Calculated properties

Ge at the Ga position in beta-Ga$_2$O$_3$ (tetrahedral Ga site, q = +1, free-carrier scattering neglected, defect concentration 1 × 10²⁰ cm⁻³, lattice parameters b < c < a) was studied in HSE06 (partly with r2SCAN force constants) + T-matrix and Boltzmann transport (remark: the same calculation in r2SCAN missed its lab check on dopants that give free carriers; the defect's scattering is probably a little low), where its lattice thermal conductivity at 300 K (along a) equals 12.0 W/(m K), its lattice thermal conductivity at 300 K (along b) equals 19.2 W/(m K) and its lattice thermal conductivity at 300 K (perpendicular to a and b) equals 16.1 W/(m K).
Within HSE06, an O vacancy defect in sinoite (Si$_2$N$_2$O) (most stable geometry for each charge state) (remark: the supercell may bias an open shell's anisotropy; it may have changed its form; not checked against measurements) is found to have a change in formation energy at +2% biaxial strain in the (001) plane (charge -1, Fermi level at the valence band top) of 122 meV.
calcium-doped ZrO$_2$ in the polar Pca2_1 phase, Ca on 3.12% of cation sites with compensating V_O on 1.56% of O sites ((111) film, -1% biaxial strain, Zr$_{31}$CaO$_{63}$ SQS cell, single domain, axis 1 = long axis, axis 3 ∥ P (fluorite reference)) was studied in r2SCAN+rVV10, where its clamped-ion piezoelectric constant e33 equals 0.61 C/m², its internal-strain part of the piezoelectric constant e33 equals -2.35 C/m² and its clamped-ion elastic constant C33 equals 424 GPa.
Within r2SCAN+rVV10, a surface W atom (bonded to 10 W, and to 3 C of the adsorbate; 0.1 Å above the adsorbate-free surface's top heavy atom) beside reacted PhSH (split into C6H5S (on W) and H (on W)) on uncovered (110) face of tungsten (surface coverage 0.88 nm⁻²) (remark: other products may be lower) is found to have a shortest bond length W-W of 2.71 Å, a longest bond length W-W of 3.21 Å, a shortest bond length W-C (to the adsorbate) of 2.20 Å and a longest bond length W-C (to the adsorbate) of 2.58 Å.